First-principles data

Ta9Ir8AuGa2Ge7 [No. 44]; r2SCAN; formation energy -0.62 eV atom⁻¹
zirconium rhodium arsenide ZrRhAs [No. 216]; r2SCAN; formation energy -1.16 eV atom⁻¹